Computed values

freestanding (111)-oriented Hf₀.₅Zr₀.₅O₂ thin film 5 cation layers thick, cut from the ferroelectric orthorhombic Pca2_1 phase, P ∥ c, Hf/Zr layer-ordered, 1 extra O²⁻ on the +P face and 1 O²⁻ vacancy on the −P face per 45 Å² | one-shot HSE06 on r2SCAN+rVV10 orbitals and geometries (remark: not checked against measurements; the k-mesh can miss a band edge) | electron affinity (EA) based on the bulk conduction band edge, on the face with positive polarisation charge: 1.28 eV | electron affinity χ of the negatively poled surface, referenced to the bulk conduction band minimum: 1.01 eV